FrPtClF5 [Cm, monoclinic] by GGA-PBEsol (remark: doubtful) => lattice constant b 6.207 Å
AuP [Imma, orthorhombic] by GGA-PBEsol (remark: doubtful) => lattice constant b 8.969 Å